Simulation summary

Compound, Space group, Theory, Ionisation energy [eV]
CaTi₄O₉ (001), P4/n, r2SCAN+rVV10, 6.5